DFT results

| Formula | Space group | System | Method | Remark | (+5/+4) CTL above the VBM [eV] | (+5/+4) CTL below the CBM [eV] |
|---|---|---|---|---|---|---|
| monoclinic HfO<sub>2</sub> | P2<sub>1</sub>/c, #14 | Mo interstitial defect (Mo<sub>i</sub>), net spin 1 μB at charge +5 and 2 μB at charge +4 | r2SCAN | the spin is unsure; an unsure charge correction; this method missed its lab check | 0.70 | 3.88 |